compound  system  functional  remark  result
hydrogen interstitial (H_i) in amorphous In-Sn oxide with In:Sn = 5:1  mean over samples  HISS + transition-state theory with r2SCAN prefactors  a learned potential made the glass; the activation energy is too high, to judge by measurements on In-Ga-Zn oxides  log10 of the defect's diffusivity in cm²/s (at 100 °C, Fermi level at the conduction band minimum, with trapping at charge -1) -20.5; log10 of the defect's diffusivity in cm²/s (at 200 °C, Fermi level at the conduction band minimum, with trapping at charge -1) -16.4; log10 of the defect's diffusivity in cm²/s (at 300 °C, Fermi level at the conduction band minimum, with trapping at charge -1) -13.8; log10 of the defect's diffusivity in cm²/s (at 400 °C, Fermi level at the conduction band minimum, with trapping at charge -1) -11.9
interstitial H in amorphous In2O3 (in cells of 150 atoms)  150-atom cell, configuration 4  HISS + transition-state theory with r2SCAN prefactors  a learned potential made the glass; the activation energy is too high, to judge by measurements on In-Ga-Zn oxides  log10 of the defect's diffusivity in cm²/s (charge +1, at 100 °C) -19.6; log10 of the defect's diffusivity in cm²/s (charge +1, at 200 °C) -15.5; log10 of the defect's diffusivity in cm²/s (charge +1, at 300 °C) -12.9; log10 of the defect's diffusivity in cm²/s (charge +1, at 400 °C) -11.1
H_i in a-In-Ga-Zn-O (In:Ga:Zn = 3:1:1)  mean over samples  DD-PBE0 + transition-state theory with r2SCAN prefactors  a learned potential made the glass; the activation energy is too high, to judge by measurements  log10 of the defect's diffusivity in cm²/s (charge +1, at 100 °C) -18.1
oxygen vacancy in amorphous mixed Ga–Zn oxide, metal ratio Ga:Zn = 1:5  150-atom cell, configuration 6  HSE06 + transition-state theory with r2SCAN prefactors  a learned potential made the glass; not checked against measurements; corrected for the glass's own relaxation  log10 of the defect's diffusivity in cm²/s (at 100 °C, Fermi level at the conduction band minimum, with trapping at charge 0) -21.8; log10 of the defect's diffusivity in cm²/s (at 200 °C, Fermi level at the conduction band minimum, with trapping at charge 0) -17.0; log10 of the defect's diffusivity in cm²/s (at 300 °C, Fermi level at the conduction band minimum, with trapping at charge 0) -13.9; log10 of the defect's diffusivity in cm²/s (at 400 °C, Fermi level at the conduction band minimum, with trapping at charge 0) -11.7
H_i in a-In-Si-Zn-O (In:Si:Zn = 3:1:2)  145-atom cell, configuration 3  r2SCAN + transition-state theory  a learned potential made the glass; the activation energy is too high, to judge by measurements on In-Ga-Zn oxides  log10 of the defect's diffusivity in cm²/s (at 100 °C, Fermi level at the conduction band minimum, with trapping at charge -1) -17.7; log10 of the defect's diffusivity in cm²/s (at 200 °C, Fermi level at the conduction band minimum, with trapping at charge -1) -14.3; log10 of the defect's diffusivity in cm²/s (at 300 °C, Fermi level at the conduction band minimum, with trapping at charge -1) -12.1; log10 of the defect's diffusivity in cm²/s (at 400 °C, Fermi level at the conduction band minimum, with trapping at charge -1) -10.5
interstitial H in amorphous In-Mg oxide (In:Mg = 5:1)  mean over samples  HISS + transition-state theory with r2SCAN prefactors  a learned potential made the glass; the activation energy is too high, to judge by measurements on In-Ga-Zn oxides  log10 of the defect's diffusivity in cm²/s (at 100 °C, Fermi level at the conduction band minimum, with trapping at charge -1) -19.3; log10 of the defect's diffusivity in cm²/s (at 200 °C, Fermi level at the conduction band minimum, with trapping at charge -1) -15.5; log10 of the defect's diffusivity in cm²/s (at 300 °C, Fermi level at the conduction band minimum, with trapping at charge -1) -13.1; log10 of the defect's diffusivity in cm²/s (at 400 °C, Fermi level at the conduction band minimum, with trapping at charge -1) -11.3
interstitial H in amorphous In-Ga-Sn-Zn oxide (In:Ga:Sn:Zn = 2:1:1:2)  145-atom sample no. 6  HISS + transition-state theory with r2SCAN prefactors  a learned potential made the glass; the activation energy is too high, to judge by measurements on In-Ga-Zn oxides  log10 of the defect's diffusivity in cm²/s (charge +1, at 100 °C) -23.2; log10 of the defect's diffusivity in cm²/s (charge +1, at 200 °C) -18.4; log10 of the defect's diffusivity in cm²/s (charge +1, at 300 °C) -15.2; log10 of the defect's diffusivity in cm²/s (charge +1, at 400 °C) -13.0